Computed values

Compound	Space group	Case	Functional	Remark	Result
Zn4SbP3I4	Cm, #8	-	rev-vdW-DF2	-	density 4.712 g/cm³; mean distance to the nearest neighbour 2.460 Å; lattice constant a 8.484 Å; lattice constant b 7.817 Å; lattice constant c 10.67 Å; β of the conventional cell 101.5 °
L12 VRh3	-	substitutional W on the vanadium site (W_V), 1 out of 8	DFT (LDA)	doubtful: it includes the strain energy of another functional's geometry	substitution energy 0.5 eV
Ag2AlGaTe4	Pc, #7	-	DFT (LDA)	doubtful: it includes the strain energy of another functional's geometry	energy of mixing from AgAlTe2 and AgGaTe2 in the Pmn21 structure -0.061 meV/atom
Au3Ag6In2(1 0 0)	C2/m, #12	8.7 Å thick	PET-OMAD-S (machine-learned potential)	-	surface energy 1.1 J/m2
LiCa2NSe	P4/mmm	C substituting for N, 1 in 8	CAM-B3LYP	doubtful	calculated widest gap near the Fermi level 1.673 eV
Pt2NiAgCu8	P2/m	-	DFT-r2SCAN	-	lattice constant a 5.201 Å; lattice constant b 3.693 Å; lattice constant c 8.180 Å
Mo3SnS7Te	P3m1	Sb substituting for Mo (site 1 of 3), 16.7% Sb	r2SCAN+rVV10	-	lattice constant a 3.365 Å; lattice constant c 25.17 Å; mean distance from the doped site to its 6 nearest neighbours 2.611 Å; change in volume per atom 2.936 %
CoCuAl4	P3m1	Si substituting for Al (next to 9 Al and 3 Cu), 1 in 16	DFT-r2SCAN	-	lattice constant a 2.746 Å; lattice constant c 12.56 Å; mean distance from the doped site to its 12 nearest neighbours 2.717 Å; change in volume per atom -0.740 %
CaRu2C2(1 0 0)	I4/mmm, #139	3.8 Å thick	r2SCAN+SOC	-	density of states within about 0.2 eV of the Fermi level 0.470 states/eV per atom
Mn2Co4Au2N	I4/mmm	-	DFT-r2SCAN	-	density of states within about 0.4 eV of the Fermi level 0.620 states/eV per atom; spin polarisation near the Fermi level -31.17 %; largest spin moment on one atom 3.246 μB
HfTaV2Ge2	P4mm, #99	neutral antisite Hf on the vanadium sublattice (Hf_V), 24 atoms per supercell, pure elements as reference	PET-MAD-S 1.6 (machine-learned potential)	-	formation energy 0.5 eV
TiGeO4	P2_12_12, #18	neutral vacancy on the O sublattice (VO) (next to 1 Ge and 2 Ti), calculated in a cell of 24 atoms	DFT-HSE06	-	calculated widest gap near the Fermi level 2.587 eV; calculated gap between filled and empty levels 2.587 eV